When Ti2GaN (P63/mmc) is calculated with r2SCAN, the cell volume per atom is 12.9 Å3/atom.